First-principles data

Compound  Space group  System  Method  Remark  Magnetization M [μB/atom]
RuCoAl  #63  -1.6% biaxial strain in the (001) plane  HSE06 hybrid DFT  -  0.9
Gd3ZrO  #115  -1.5% uniaxial strain along [001]  DFT (PBEsol)  -  0.0
BaNi2Pb2O7  I4/mmm  on the lattice of BaNi2Sn2O7  DFT (PBEsol)  -  0.3
CoAg5  #123  -  PBEsol+SOC  -  0.3
PtFe2  #225  -  HSE06 hybrid DFT  -  2.6
Sn2CuO2Cl2  #12  -  r2SCAN meta-GGA  -  0.1
Ta2W2Co  #139  -  r2SCAN meta-GGA  not the ground state  0.4
RbCrTe2  #160  -  WC  -  0.8